First-principles data

Sr2CdB2O6 (space group C2/m) by DFT-PBEsol -> B0 102 GPa
Cs2NaInBr3Cl3 (space group Fmm2) by MACE-MPA-0 (machine-learned potential) -> B0 16 GPa
MgZn3Se3Te (space group Pmm2) by DFT-PBEsol -> B0 56 GPa
Ga3NiPt2Zr3 (space group P-62m, no. 189) by PET-OMat-S (machine-learned potential) -> B0 146 GPa
RhNb2 (space group I4/mcm, no. 140) by DFT-PBEsol -> B0 219 GPa
ordered Zn0.25Cd0.5Hg0.25S0.75Se0.25 (space group Pm, no. 6) by DFT-PBEsol -> B0 61 GPa
Na2CuAsSe4 (space group I-42m) by MACE-MPA-0 (machine-learned potential) (remark: doubtful: the cell is unstable against strain in DFT) -> B0 28 GPa
Nb7Pt (space group P4/mmm) by DFT-HSE06 -> B0 203 GPa